- Cd5HgTe6 [P3m1, #156]: PET-OMat-S (machine-learned potential) G_VRH 12.86 GPa, Young's modulus (Voigt–Reuss–Hill average) 34.01 GPa, C11 50.72 GPa, C12 26.44 GPa, C13 18.75 GPa, C33 57.94 GPa
- InGaAs2 [P3m1, #156]: DFT-PBEsol G_VRH 31.00 GPa, Young's modulus (Voigt–Reuss–Hill average) 79.39 GPa, C11 102.8 GPa, C12 42.71 GPa, C13 30.74 GPa, C33 129.1 GPa
- Hf3Co3GeSi2 [P-62m, #189]: SevenNet-0 (machine-learned potential) G_VRH 53.50 GPa, Young's modulus (Voigt–Reuss–Hill average) 145.0 GPa, C11 226.3 GPa, C12 128.3 GPa, C13 143.6 GPa, C33 216.4 GPa
- SnSi4C5 [I-4m2, #119]: MACE-MPA-0+D3(BJ) (machine-learned potential) G_VRH 127.2 GPa, Young's modulus (Voigt–Reuss–Hill average) 316.6 GPa, C11 422.4 GPa, C12 31.02 GPa, C13 156.2 GPa, C33 332.1 GPa
- Bi4PO4Br [C2/m, #12]: DFT-PBEsol G_VRH 35.28 GPa, Young's modulus (Voigt–Reuss–Hill average) 90.26 GPa
- OsRu3Sb8 [C2/m, #12]: DFT-PBEsol G_VRH 87.05 GPa, Young's modulus (Voigt–Reuss–Hill average) 214.6 GPa, Poisson's ratio (Voigt–Reuss–Hill average) 0.233, aggregate compressional wave velocity V_P 5.093 km s⁻¹, shear sound speed (polycrystalline) 3.006 km s⁻¹, Debye temperature from elastic wave velocities 359.0 K
- B2 TiZn [Pm-3m]: DFT-r2SCAN G_VRH 55.07 GPa, Young's modulus (Voigt–Reuss–Hill average) 144.2 GPa, C11 151.2 GPa, C12 113.0 GPa, C44 107.9 GPa, Poisson's ratio (Voigt–Reuss–Hill average) 0.309
- lonsdaleite (carbon): DFT (LDA) G_VRH 546.2 GPa, Young's modulus (Voigt–Reuss–Hill average) 1179 GPa, relative total energy (R-3m phase taken as zero) 8.39 meV atom⁻¹, Poisson's ratio (Voigt–Reuss–Hill average) 0.079, empirical-model Hv 82.47 GPa; vs expt.: C (diamond, Fd-3m): shear modulus = 536 GPa (treated as isotropic solid), Young's modulus = 1180 GPa, Poisson's ratio = 0.07 (CVD); C (phase not stated): Vickers hardness = 8000 kgf/mm²